At the DFT-HSE06 level, RbAgNiF6 [P312] shows a sizes of the largest moments within atomic spheres (Ni) of 1.74 μB, a sizes of the largest moments within atomic spheres (Ag) of 0.99 μB and a sizes of the largest moments within atomic spheres (F) of 0.13 μB.

At the DFT-r2SCAN level, PSc₃Te [P2₁/m] shows a mean Bader basin volume (Sc) of 14.1 Å³, a mean Bader basin volume (P) of 29.5 Å³ and a mean Bader basin volume (Te) of 37.4 Å³.